First-principles data

NiPtRuV [Pmmm, No. 47], Ti incorporated on the vanadium sublattice (Ti_V), 1 of 8 replaced | r2SCAN+SOC | N(E) within ~0.4 eV of E_F: 0.858 states/eV per atom
ZnAgLaSr [Pm, No. 6] | GGA-PBEsol | N(E) within ~0.4 eV of E_F: 0.934 states/eV per atom | energy relative to the composition-weighted average of Sr2AgZn and La2AgZn in their Amm2 forms: 28.94 meV per atom